Computed values

* C1 Si1 (P63mc), molybdenum on the silicon sublattice at the Si core of a vacancy-type Frank partial, 4H polytype, Burgers vector 1/4[0001], line along ⟨11-20⟩, fault plane (0001), lowest core structure found, one defect per 12.3 Å of line: r2SCAN distance from Mo to its nearest atom (in the bulk, charge 0) 2.03 Å, Löwdin charge of Mo (in the bulk, charge 0) 0.96 e, Hirshfeld moment of Mo (in the bulk, charge 0) 1.46 μB, relaxation volume (in the bulk, charge 0) 7.7 Å³
* additional molybdenum atom in the amorphous Ta3N5 matrix, charge +4, mean over cells' lowest sites: r2SCAN (remark: this method missed its lab check; a learned potential made the glass) distance from Mo to its nearest atom 1.83 Å